At the PBEsol on r2SCAN geometries level, one impact of a neutral 75 eV Ar atom on bare W(110) (incident along the normal, aimed at a point 0.1 Å from the middle of the widest gap between the top atoms, on a line that passes 1.57 Å from W at the top and 1.73 Å from W at the top, slab at 0 K, at the moment of the greatest force on the projectile) (remark: not checked against measurements; one trajectory, not a mean) shows a potential energy relative to the slab at rest and the projectile at infinity of 49.79 eV.

At the RPBE on r2SCAN geometries level, one impact of a neutral 25 eV Ar atom on free monolayer of h-BN (incident along the normal, aimed at a point 0.1 Å from the highest B atom, on a line that passes 0.10 Å from B at the top and 1.38 Å from N at the top, slab at 0 K, at the moment of the greatest force on the projectile) (remark: not checked against measurements; one trajectory, not a mean) shows a potential energy relative to the slab at rest and the projectile at infinity of 13.74 eV.

According to r²SCAN, one impact of a neutral 50 eV Ar atom on reconstructed F-terminated amorphous SiO2 (incident at 30° from the normal, on a line that passes 1.22 Å from F at the top and 0.88 Å from O 3.1 Å below the top, slab at 0 K, at the moment of the greatest force on the projectile) (remark: not checked against measurements; one trajectory, not a mean; a learned potential made the glass) has a potential energy relative to the slab at rest and the projectile at infinity of 21.48 eV.

According to r²SCAN, one impact of a neutral 5 eV Cl atom on NH2/NH-terminated amorphous Si3N4 after structural rearrangement (at normal incidence, lateral offsets 1.12 Å from N (4.2 Å down from the top) and 0.41 Å from Si (5.2 Å down from the top), surface at 0 K, at F_max on the projectile) (remark: not checked against measurements; one trajectory, not a mean; a learned potential made the glass) has a potential energy relative to the slab at rest and the projectile at infinity of 2.47 eV.

According to RPBE on r2SCAN geometries, one impact of a neutral 5 eV H atom on initially clean buckled-dimer Si(100)-p(2×2) with 13.5 F atoms added per nm² (incidence along the normal, impact parameter b = 1.30 Å to F at height 0.8 Å above the top and b = 1.50 Å to F at height 0.6 Å above the top, aimed 0.1 Å from the highest Si atom, slab at 0 K, at maximum projectile force) (remark: not checked against measurements; one trajectory, not a mean) has a potential energy relative to the slab at rest and the projectile at infinity of 4.30 eV.

According to PBEsol on r2SCAN geometries, one impact of a neutral 35 eV Ar atom on clean Cu(111) dosed with 9.1 Cl atoms per nm² (0° incidence, line of flight 0.84 Å from Cl located 1.6 Å above the top and 0.17 Å from Cu located 0.4 Å under the top, surface temperature 0 K, at the frame of greatest force on the projectile) (remark: not checked against measurements; one trajectory, not a mean) has a potential energy relative to the slab at rest and the projectile at infinity of 12.19 eV.

At the r2SCAN+rVV10 on r2SCAN geometries level, one impact of a neutral 5 eV Cl atom on monoclinic HfO2(-111) after fluorination to a coverage of 18.3 F/nm² (θ = 0°, impact point 0.1 Å from the uppermost Hf atom, impact parameter 0.54 Å to an F at +1.8 Å and 0.10 Å to an Hf at 0 Å relative to the top, T_s = 0 K, at the instant of maximum projectile force) (remark: not checked against measurements; one trajectory, not a mean) shows a potential energy relative to the slab at rest and the projectile at infinity of 2.00 eV.